Simulation summary

N at the Σ19 (116)[1-10] symmetric tilt grain boundary in bcc W, one solute atom per 0.62 nm²; DFT-PBEsol (remark: the same calculation in r2SCAN missed its lab check); min E_seg vs. interstitial solute in bulk W (E_seg < 0: segregation favored): -2.69 eV
tantalum boride TaB2 [P6/mmm], diffusion of interstitial Pt; DFT-r2SCAN (remark: not checked against measurements; the ideal crystal is unstable in this method); E_m in the (001) plane: 4.61 eV; upper bound on the migration barrier for three-dimensional diffusion: 5.23 eV; highest saddle-point energy along the Pt diffusion path relative to bulk Pt: 11.08 eV; energy of the true interstitial relative to the lowest-energy configuration, in which it occupies a host site: 5.07 eV; diffusion barrier between interstitial sites, excluding paths that rest on a host atom's site: 0.08 eV
clean Rh(111), band of the umbrella of CH3 bonded to O (one mode per cell) at the reacting site before the step OMe* → O* + CH3* (earlier: OMe is adsorbed alone), cell area 1.0 nm²; rev-vdW-DF2 (remark: such values missed their lab check in r2SCAN+rVV10); harmonic vibrational frequency: 1395 cm-1
a-SiO2 surface, OH coverage 4.1 nm⁻², reaction O-H* + O-TiI3* → (O)2TiI2* + HI (later ligand exchange; following O-H* + TiI4 → O-TiI3* + HI; the grafted Ti is bonded to one O and one OH of the surface), 1.45 nm² surface cell; r2SCAN+rVV10 (remark: one patch of a glass that a learned potential made); d(H–I) at the TS (bond formed): 2.11 angstrom; TS bond length of the O–H bond that is cleaved: 1.05 angstrom; TS bond length of the Ti–I bond that is cleaved: 3.46 angstrom; lower bound on the imaginary vibrational wavenumber of the transition state: 37 cm-1
Al-N bond-breaking step in wet etching of AlN (modeled by the AlCl2(H2O)-NH2 cluster) by liquid water, hydrolysis in pure water, 3 additional explicit water molecules; ωB97M-V/SMD//B3LYP-D4 (remark: this method missed its lab check; includes the metal's uptake of water; the metal may hold too few waters); electronic energy of the reactant complex relative to the isolated reactants: -63.6 kJ/mol; E_el(TS) − ΣE_el(isolated reactants) for Al–N cleavage: -4.6 kJ/mol; electronic energy of the product complex relative to the isolated reactants: -64.9 kJ/mol
gaseous NbF5(NHMe2), name: (dimethylamine)pentafluoroniobium; binary-encounter-Bethe (BEB) theory on Hartree-Fock orbitals with an ωB97M-V threshold (remark: not checked against measurements); electron-impact total ionization cross section (TICS) at 12 eV: 0.0286 Å²; electron-impact total ionization cross section (TICS) at 15 eV: 0.263 Å²; electron-impact total ionization cross section (TICS) at 20 eV: 1.87 Å²; electron-impact total ionization cross section (TICS) at 30 eV: 6.58 Å²; electron-impact total ionization cross section (TICS) at 50 eV: 11.7 Å²; electron-impact total ionization cross section (TICS) at 70 eV: 13.7 Å²
near-interface Ga dangling bond (three N neighbours) with an extra H, SiO2 on GaN(1-100), 0.7 angstroms inside the GaN from interface 2; DFT-HSE06 (remark: one site in one model; a lower structure may be missing; not checked against measurements); energy gained by moving H from an interstitial site 5.7 Å into GaN to the bound site, E_F at the gap centre of GaN: 0.67 eV; energy to release H into an interstitial site 5.7 Å into GaN, Fermi level at the GaN conduction-band minimum: 2.69 eV
bare 4H-SiC(11-20), Cl atom (bonded to Hf; Cl-Hf 2.32 Å) of intact adsorbed HfCl4, at a coverage of 0.93/nm²; r2SCAN+rVV10; vertical offset Δz from the highest non-H atom of the pre-adsorption surface: 2.8 angstrom
reaction Co(acac)3* + H* → Co(acac)2* + Hacac* on Al/Co-terminated CoAl(110), Hacac: acetylacetone (enol), acac: acetylacetonate; optB88-vdW//rev-vdW-DF2 (remark: this method puts whole depositions too far uphill; the program warned about an electronic state); energy of reaction with all species adsorbed separately: -0.80 eV
layered hexagonal (held flat) GaN with Zn on 8.33% of the cation sites and Zr on 8.33% of the cation sites, clamped to the wurtzite phase's (0001) plane at 0% biaxial strain, one quasi-random Ga40Zn4Zr4N48 cell; HSE06 on r2SCAN+rVV10 geometries (remark: not checked against measurements); valence band maximum relative to that of the wurtzite film, aligned at the anions: 0.32 eV; conduction band offset (this phase's CBM minus the wurtzite film's, aligned on the anions): 0.16 eV
all-amorphous Hf0.5Zr0.5O2-on-SiO2 stack, O atom (bonded to 2 Hf at 1.91 to 1.98 Å with an angle of 119°; 2.3 Å from the defect's centre; 0.2 Å into the amorphous SiO2 from the interface) at interstitial H (charge -1; 2.5 Å into the amorphous SiO2 from the interface) in a stack; HSE06 ΔSCF (remark: atoms' shifts narrowly missed their lab check; one small model of the interface; includes this model's interface dipole); O 1s binding energy shift relative to the average inside the defect-free amorphous Hf0.5Zr0.5O2: -1.14 eV
aqueous oxidation of the Si-As bond of SiF3-AsH2 (a cluster model of arsenic-doped silicon) by H2O2, multistep oxidation in 1 M etchant with 3 extra explicit solvent waters; ωB97M-V/SMD//B3LYP-D4 (remark: this method missed its lab check); electronic energy of the reactant complex relative to the isolated reactants: -21.3 kJ/mol; electronic energy change from the isolated reactants to the first TS (silicon–oxygen bond formation and hydrogen transfer): -12.6 kJ/mol; electronic energy of the intermediate (IM, adduct) relative to the separated-reactant asymptote: -23.2 kJ/mol; SCF energy of TS2 relative to the separated reactants, As-O bond making, Si-As and O-O bond rupture with H transfer: 15.0 kJ/mol; electronic energy of the product complex relative to the isolated reactants: -448.0 kJ/mol